Calculated properties

Crystal & Space group & System & Functional & Remark & Magnetic moment [Bohr magnetons per atom] & expt. \\
\hline
Fe$_2$Ni$_3$Cu & P4/mmm, No. 123 & (110) biaxial strain, ε = +1.5% & DFT-PBEsol & - & 1.10 & - \\
IrMn & P4/mmm, No. 123 & +1.2% [110]/[001] shear strain & BEEF-vdW & - & 0.00 & - \\
VCrMnGe & F-43m & - & SCAN & doubtful & 0.50 & - \\
MoNb$_5$Co$_4$Ni$_2$ & Imm2, No. 44 & - & DFT-PBEsol & - & 0.03 & - \\
CoNi$_3$Se$_4$ & P-43m, No. 215 & - & DFT-PBEsol & - & 0.17 & - \\
Mn2FeNi2CoAl2 & P-4m2 & on the lattice of Mn2FeIr2CoAl2 & AM05 & - & 1.13 & - \\
USb$_2$ & P4/nmm, No. 129 & - & HSEsol & - & 0.00 & - \\
MnAgCuAl & F-43m, No. 216 & - & vdW-DF-cx & - & 0.90 & - \\
MnNb$_2$S$_4$Se$_2$ & P3m1, No. 156 & ferromagnetic (10-10) planes stacked antiferromagnetically & r2SCAN+rVV10 & doubtful & 0.00 & - \\
VMo$_2$O$_8$ & C2/m, No. 12 & with the lattice vectors of TaMo$_2$O$_8$ & DFT-PBEsol & - & 0.09 & - \\
Ba$_2$TiRuO$_6$ & I4/mmm, No. 139 & - & DFT-r2SCAN & - & 0.20 & - \\
Fe7AlN2 & P4/mmm & - & r2SCAN+SOC & - & 1.64 & - \\
Ba$_2$SrRuSe$_6$ & R-3, No. 148 & - & sX-LDA & - & 0.39 & - \\
Pd6NiAg & P4/mmm & - & vdW-DF2 & doubtful & 0.16 & - \\
scheelite GdNbO$_4$ & - & - & PBE0 & - & 1.17 & - \\
Mg7NiO8 & P4/mmm & - & DFT-HSE06 & - & 0.12 & - \\
Cr8InGa & P4/m & - & DFT-PBEsol & - & 0.00 & - \\
α-NiMoO4 & C2/m & +2.4% biaxial strain in the (100) plane & DFT-r2SCAN & - & 0.33 & - \\
CdMnSSe & Pmm2 & - & DFT-PBEsol & - & 1.25 & - \\
Hg$_2$CrAl$_3$O$_8$ & R-3m, No. 166 & - & DFT-HSE06 & - & 0.21 & - \\
FeRh$_2$Al & P4/mmm, No. 123 & up-up-down spin configuration & DFT-r2SCAN & - & 0.41 & - \\
CrCo$_4$Ga$_3$ & P4/mmm, No. 123 & P = 12 GPa & TASK & - & 0.52 & CoCr0.25Ga0.75 (alloy) at ambient pressure: saturation moment per atom = 0.35 μB (0 K, quenched, bulk magnetic measurements) \\
Mn2GeI6 & C2/m & - & DFT-r2SCAN & - & 1.11 & - \\
Ti$_2$Ag & Cmcm, No. 63 & - & DFT-r2SCAN & - & 0.35 & - \\
C$_{10}$H$_{10}$FeN$_4$O$_{10}$ & P-1, No. 2 & P = 4.5 GPa & mTASK & - & 0.11 & - \\
Sr$_3$CuTiO$_6$ & C2/c, No. 15 & - & DFT-PBEsol & - & 0.09 & - \\
Y2FeAu & P4/mmm & +1.5% biaxial strain in the (001) plane & DFT-r2SCAN & doubtful & 0.50 & - \\
rutile NiF$_2$ & - & - & PBEsol+SOC & not the ground state & 0.67 & - \\
YMnNiGe$_2$ & I-4m2, No. 119 & - & GAM & - & 0.82 & - \\
Cs$_3$TiF$_6$ & I4/mmm, No. 139 & - & DFT (LDA) & - & 0.10 & - \\
VTe2 & P-3m1 & - & DFT (LDA) & - & 0.00 & - \\
Ti$_2$Mo$_5$Co & Pmmm, No. 47 & +3% uniaxial deformation along [100] & DFT-HSE06 & - & 0.15 & - \\